Simulation summary

Calculations on BaSrCu2O4 in P4/mmm (start: r²SCAN+U) with spin-polarised G0W0@r2SCAN+U yield an E(lowest empty d) − E_CBM (G0W0, r2SCAN+U starting point) of 0.47 eV. With spin-polarised G0W0@r2SCAN+U, we obtain for FeO₅Ti₂ in Cmcm, no. 63 (start: r²SCAN+U) an E(lowest empty d) − E_CBM (G0W0, r2SCAN+U starting point) of 0.00 eV. Calculations on spinel MnFe2O4 in Fd-3m (start: r²SCAN+U) with spin-polarised G0W0@r2SCAN+U yield an E(lowest empty d) − E_CBM (G0W0, r2SCAN+U starting point) of 0.00 eV.